Calculated properties

Within LDA, monoclinic barium tin sulfide BaSnS2 [P2_1/c] (+2% biaxial strain in the (010) plane) is found to have a calculated smallest direct gap of 1.741 eV. In the lab, unstrained BaSnS2 (monoclinic, P21/c) shows a band gap of 2.4 eV.